| formula | system | functional | remark | result |
|---|---|---|---|---|
| Fe2P-type Ni2P | - | r²SCAN+rVV10//rev-vdW-DF2 | not checked against measurements | harmonic formation enthalpy at 298 K relative to solid Ni and black P -0.503 eV/atom |
| clean GaAs(111)A-(2×2) surface | reaction SiH4(g) → SiH3* + H* (dissociative adsorption; SiH3 goes to the As atom and H to the Ga atom) at two bonded surface atoms (bare Ga and bare As), 1.66 nm² cell | RPBE//r²SCAN+rVV10 | not checked against measurements | adsorption energy before reaction (negative if bound) 0.13 eV; reaction energy ΔE, separated reactants → product 0.73 eV |
| non-crystalline SiO2 | reaction Si-O + HF → Si-F + H-O of one molecule with one Si-O bond, at one 1.65 Å bond picked for a low product, with the attacked Si bonded to 4 O, and the leaving O to 2 Si at an angle of 157° to the bond | PBE0-D3(BJ) on r²SCAN+rVV10 geometries | the same calculation in r2SCAN+rVV10 missed its lab check on reaction energies; a learned potential made the glass | overall reaction energy from the free gas molecule and guest-free glass to the product (negative if downhill) -1.07 eV |
| Ge–O hydrolysis (cluster: Ge(OH)3-OGe(OH)3, model for: GeO2, reagent and solvent: water) | 3 further explicit waters, in pure water, associative path | ωB97M-V/SMD//B3LYP-D4 | this method missed its lab check | relative electronic energy of the pre-reactive complex (separated reactants set to zero) -64.7 kJ/mol; E_el(TS1, Ge-O formation) − E_el(separated reactants) -41.0 kJ/mol; relative electronic energy of the first intermediate (adduct, separated reactants = 0) -43.8 kJ/mol; relative electronic energy of TS2 (H transfer, separated reactants as zero) -21.7 kJ/mol; relative electronic energy of the second intermediate (adduct, separated reactants set to zero) -23.7 kJ/mol; ΔE_el of the H-transfer transition state TS3 vs. separated reactants -15.2 kJ/mol |
| Ne + Sr system (two neutral atoms in free space) | lowest electronic state found, spin-unrestricted | scalar-relativistic LDA | unlike r2SCAN's | net number of unpaired spins at a separation of 0.3 Å 2; net number of unpaired spins at a separation of 0.35 Å 2; net number of unpaired spins at a separation of 0.4 Å 2; net number of unpaired spins at a separation of 0.45 Å 2; net number of unpaired spins at a separation of 0.5 Å 2; net number of unpaired spins at a separation of 0.6 Å 2 |
| the 180° domain wall on (10-10) in wurtzite Al0.667Sc0.333N | the zigzag inversion boundary IDB*, one random arrangement of 216 sites | HSE06 on r²SCAN+rVV10 geometries | not checked against measurements | domain wall energy 159 mJ/m²; average domain wall migration barrier per unit area for a one-step advance of a flat wall 338 mJ/m² |
| reaction Ru(CH3)Cp(CO)2(g) + 8 O2(g) → Ru(s) + 6 CO2(g) + 2 CO(g) + 4 H2O(g) | - | optB88-vdW//rev-vdW-DF2 | this method missed its lab check, putting depositions too far uphill | ΔE_el for the reaction -31.97 eV; reaction Gibbs energy at 200 °C with all gaseous species at partial pressures of 1 bar -33.66 eV; reaction Gibbs energy at 300 °C with all gaseous species at partial pressures of 1 bar -34.03 eV; reaction Gibbs energy at 400 °C with all gaseous species at partial pressures of 1 bar -34.41 eV |
| isobutane adsorbed on bare Cu(111) | coverage 1.14 per nm², intact | rev-vdW-DF2 | the same calculation in r2SCAN+rVV10 missed its lab check | adsorption energy E_ads (negative = exothermic) -0.39 eV |